Computed values

A Te_{Se} center in tetragonal SeV2 (P4/nmm, No. 129) (site fraction 1/8) was studied in rVV10, where its ΔE_sub equals 0.96 eV. Within PBEsol, a (001) film of BiAlO3 (about 10 Å thick (on the ordered crystal's own axes)) is found to have an a of 5.063 angstrom, a b of 5.325 angstrom, an avg. NN distance rNN of 1.847 angstrom and a thickness excluding van der Waals radii of 7.996 angstrom.